1. Na2PbTcF8 (P2/m): r²SCAN shifted to the HSE06 gap onset of direct absorption at 1 per μm 3.85 eV, calculated onset above band gap 0.02 eV, onset of direct absorption at 10 per μm 3.89 eV, direct absorption at 589 nm 0.00 per μm, efficiency of an ideal solar cell 0.5 μm thick by direct absorption 0.2 %
2. monoclinic HfI₂Cl₂ (P2/c, monoclinic): r²SCAN+rVV10 shifted to the HSE06 gap onset of direct absorption at 1 per μm 3.38 eV, calculated onset above band gap 0.03 eV, onset of direct absorption at 10 per μm 3.51 eV, direct absorption at 589 nm 0.00 per μm, efficiency of an ideal solar cell 0.5 μm thick by direct absorption 1.8 %
3. K2Ga2O(PO4)2 (P-1): r²SCAN shifted to the HSE06 gap onset of direct absorption at 1 per μm 6.46 eV, calculated onset above band gap 0.56 eV, onset of direct absorption at 10 per μm 7.44 eV, direct absorption at 589 nm 0.00 per μm, efficiency of an ideal solar cell 0.5 μm thick by direct absorption 0.0 %
4. hexagonal Cs₃ReF₈ (P6₃mc, hexagonal): r²SCAN shifted to the HSE06 gap onset of direct absorption at 1 per μm 5.20 eV, calculated onset above band gap 1.50 eV, onset of direct absorption at 10 per μm 7.36 eV, direct absorption at 589 nm 0.00 per μm, efficiency of an ideal solar cell 0.5 μm thick by direct absorption 0.0 %
5. monoclinic C₁₀H₈N₆ (P2₁, monoclinic): r²SCAN+rVV10 shifted to the HSE06 gap onset of direct absorption at 1 per μm 4.30 eV, calculated onset above band gap 0.38 eV, onset of direct absorption at 10 per μm 4.30 eV, direct absorption at 589 nm 0.00 per μm, efficiency of an ideal solar cell 0.5 μm thick by direct absorption 0.0 %
6. orthorhombic CsCaCuF₆ (Imma, orthorhombic): r²SCAN shifted to the HSE06 gap onset of direct absorption at 1 per μm 3.78 eV, calculated onset above band gap 0.01 eV, onset of direct absorption at 10 per μm 4.25 eV, direct absorption at 589 nm 0.00 per μm, efficiency of an ideal solar cell 0.5 μm thick by direct absorption 0.3 %
7. orthorhombic bismuth arsenate (Pmn2₁, orthorhombic): r²SCAN shifted to the HSE06 gap with spin–orbit coupling onset of direct absorption at 1 per μm 3.67 eV, calculated onset above band gap 0.08 eV, onset of direct absorption at 10 per μm 3.92 eV, direct absorption at 589 nm 0.00 per μm, efficiency of an ideal solar cell 0.5 μm thick by direct absorption 0.6 %
8. trigonal Cs₃AgMg₂Br₈ (P-3m1, trigonal): r²SCAN+rVV10 shifted to the HSE06 gap onset of direct absorption at 1 per μm 4.98 eV, calculated onset above band gap 0.55 eV, onset of direct absorption at 10 per μm 6.01 eV, direct absorption at 589 nm 0.00 per μm, efficiency of an ideal solar cell 0.5 μm thick by direct absorption 0.0 %
9. orthorhombic Ag₂ZnScF₇ (Imm2, orthorhombic): r²SCAN shifted to the HSE06 gap onset of direct absorption at 1 per μm 5.11 eV, calculated onset above band gap 1.14 eV, onset of direct absorption at 10 per μm 6.55 eV, direct absorption at 589 nm 0.00 per μm, efficiency of an ideal solar cell 0.5 μm thick by direct absorption 0.0 %
10. Hg3(BO3)2 (R-3c): r²SCAN+rVV10 shifted to the HSE06 gap onset of direct absorption at 1 per μm 4.14 eV, calculated onset above band gap 0.25 eV, onset of direct absorption at 10 per μm 4.19 eV, direct absorption at 589 nm 0.00 per μm, efficiency of an ideal solar cell 0.5 μm thick by direct absorption 0.0 %
11. trigonal RbCrSnCl₆ (P312, trigonal): r²SCAN+U+rVV10 shifted to the HSE06 gap onset of direct absorption at 1 per μm 2.82 eV, calculated onset above band gap 0.08 eV, onset of direct absorption at 10 per μm 4.14 eV, direct absorption at 589 nm 0.00 per μm, efficiency of an ideal solar cell 0.5 μm thick by direct absorption 1.9 %
12. YTi(PO4)2 (C2): r²SCAN+U shifted to the HSE06 gap onset of direct absorption at 1 per μm 3.53 eV, calculated onset above band gap 0.21 eV, onset of direct absorption at 10 per μm 6.08 eV, direct absorption at 589 nm 0.00 per μm, efficiency of an ideal solar cell 0.5 μm thick by direct absorption 0.7 %
13. hexagonal yttrium oxide (P-3m1, trigonal): r²SCAN shifted to the HSE06 gap onset of direct absorption at 1 per μm 6.06 eV, calculated onset above band gap 0.32 eV, onset of direct absorption at 10 per μm 6.23 eV, direct absorption at 589 nm 0.00 per μm, efficiency of an ideal solar cell 0.5 μm thick by direct absorption 0.0 %
14. orthorhombic BaFeSi₄O₁₀ (P2₁2₁2, orthorhombic): r²SCAN+U shifted to the HSE06 gap onset of direct absorption at 1 per μm 4.94 eV, calculated onset above band gap 0.83 eV, onset of direct absorption at 10 per μm 6.74 eV, direct absorption at 589 nm 0.00 per μm, efficiency of an ideal solar cell 0.5 μm thick by direct absorption 0.0 %
15. orthorhombic Rb₂AgMgCl₅ (Cmc2₁, orthorhombic): r²SCAN+rVV10 shifted to the HSE06 gap onset of direct absorption at 1 per μm 4.60 eV, calculated onset above band gap 0.21 eV, onset of direct absorption at 10 per μm 6.96 eV, direct absorption at 589 nm 0.00 per μm, efficiency of an ideal solar cell 0.5 μm thick by direct absorption 0.0 %
16. TaSeO5 (P1): r²SCAN shifted to the HSE06 gap onset of direct absorption at 1 per μm 4.93 eV, calculated onset above band gap 0.19 eV, onset of direct absorption at 10 per μm 5.44 eV, direct absorption at 589 nm 0.00 per μm, efficiency of an ideal solar cell 0.5 μm thick by direct absorption 0.0 %